DFT results

Sc-substituted C54-TiSi<sub>2</sub>(111) (Si-terminated, one Si → Sc, site depth 3.1 Å), a < b < c setting
functional: rev-vdW-DF2
remark: this method missed its lab check on pure metals; the clean surface is partly reconstructed
energy to replace one silicon atom with scandium using the elemental solids as reservoirs: 0.54 eV
E<sub>seg</sub> (vs. equivalent site 4.4 Å deep, negative when this site is preferred): -0.38 eV

one In atom filling a single Si vacancy 0.3 Å beneath the Ni/Si-terminated (111) facet of NiSi, c > a > b cell setting
functional: RPBE on rescaled rev-vdW-DF2 geometries
remark: the same calculation in rev-vdW-DF2 missed its lab check on pure metals
substitution energy of In for Si (In referenced to gas-phase InH<sub>3</sub> minus 3/2 H<sub>2</sub>, Si to solid Si): -1.70 eV
E<sub>seg</sub> (vs. equivalent site 4.9 Å deep, negative when this site is preferred): -1.32 eV